trigonal ZnMg₄CdSe₆ [#156]
functional: DFT-LDA
hole effective mass (harmonic mean over directions): 0.441 m_0
shear modulus (VRH average): 16.45 GPa
Hill Young's modulus EH: 44.81 GPa
elastic stiffness constant C11: 77.40 GPa
elastic stiffness constant C12: 45.03 GPa
elastic stiffness constant C13: 39.10 GPa